DFT results

gaseous SeMe(tBu) (name: (tert-butyl)(methyl)selenium) was studied in ωB97M-V//ωB97X-D3(BJ) (remark: the ion is at best metastable), where its Se 4p character of the excess-electron orbital in the fragmented anion equals 92 % and its r.m.s. radius of the captured electron's orbital in the anion after dissociation equals 1.7 angstrom.